First-principles data

[r2SCAN + SOC] TiSnS3 (Pnma, #62): valence-band spin-splitting energy = 0.00 meV, valence-band spin-splitting strength αv = 0.00 eV Å, energy separation of the spin-split conduction bands = 0.00 meV, spin-splitting parameter α of the conduction band = 0.00 eV Å
[r2SCAN + SOC] C12H9BrN2 (P-1, #2): valence-band spin-splitting energy = 0.00 meV, valence-band spin-splitting strength αv = 0.00 eV Å, energy separation of the spin-split conduction bands = 0.00 meV, spin-splitting parameter α of the conduction band = 0.00 eV Å
[r2SCAN + SOC] C8H6N4O8 (P21/c, #14): valence-band spin-splitting energy = 0.00 meV, valence-band spin-splitting strength αv = 0.00 eV Å, energy separation of the spin-split conduction bands = 0.00 meV, spin-splitting parameter α of the conduction band = 0.00 eV Å
[r2SCAN + SOC] Cd(NH3)2B6O10N2H6 (Fdd2, #43): valence-band spin-splitting energy = 0.00 meV, energy separation of the spin-split conduction bands = 0.00 meV
[r2SCAN + SOC] Mg3Sn2O7 (Cmc21): valence-band spin-splitting energy = 3 meV, energy separation of the spin-split conduction bands = 0.00 meV
[r2SCAN + SOC] CaBiS2F (P4/nmm, #129): valence-band spin-splitting energy = 0.00 meV, valence-band spin-splitting strength αv = 0.00 eV Å, energy separation of the spin-split conduction bands = 0.00 meV, spin-splitting parameter α of the conduction band = 0.00 eV Å
[r2SCAN + SOC] BaCu3InS4 (Ama2, #40): valence-band spin-splitting energy = 0.00 meV, energy separation of the spin-split conduction bands = 0.00 meV
[r2SCAN + SOC] C4H6N2O4 (P-1, #2): valence-band spin-splitting energy = 0.00 meV, valence-band spin-splitting strength αv = 0.00 eV Å, energy separation of the spin-split conduction bands = 0.00 meV, spin-splitting parameter α of the conduction band = 0.00 eV Å
[r2SCAN + SOC] Li2RaSiS4 (I-42m): valence-band spin-splitting energy = 1 meV, energy separation of the spin-split conduction bands = 0.00 meV
[r2SCAN + SOC] YBiSe3 (P21/m, #11): valence-band spin-splitting energy = 0.00 meV, valence-band spin-splitting strength αv = 0.00 eV Å, energy separation of the spin-split conduction bands = 0.00 meV, spin-splitting parameter α of the conduction band = 0.00 eV Å
[r2SCAN + SOC] Ca11AlSb9 (Iba2, #45): valence-band spin-splitting energy = 0.00 meV, energy separation of the spin-split conduction bands = 1 meV
[r2SCAN + SOC] calcium nitride (C2/m, #12): valence-band spin-splitting energy = 0.00 meV, valence-band spin-splitting strength αv = 0.00 eV Å, energy separation of the spin-split conduction bands = 0.00 meV, spin-splitting parameter α of the conduction band = 0.00 eV Å
[r2SCAN + SOC] C11H12Cl3N2O2PS (P-1, #2): valence-band spin-splitting energy = 0.00 meV, valence-band spin-splitting strength αv = 0.00 eV Å, energy separation of the spin-split conduction bands = 0.00 meV, spin-splitting parameter α of the conduction band = 0.00 eV Å
[r2SCAN + SOC] FrRb2I3 (P-3m1, #164): valence-band spin-splitting energy = 0.00 meV, valence-band spin-splitting strength αv = 0.00 eV Å, energy separation of the spin-split conduction bands = 0.00 meV, spin-splitting parameter α of the conduction band = 0.00 eV Å
[r2SCAN + SOC] (BBrCl2)(BBr3) (Pm, #6): valence-band spin-splitting energy = 2 meV, energy separation of the spin-split conduction bands = 5 meV
[r2SCAN + SOC] ScPSe2S2 (P-1, #2): valence-band spin-splitting energy = 0.00 meV, valence-band spin-splitting strength αv = 0.00 eV Å, energy separation of the spin-split conduction bands = 0.00 meV, spin-splitting parameter α of the conduction band = 0.00 eV Å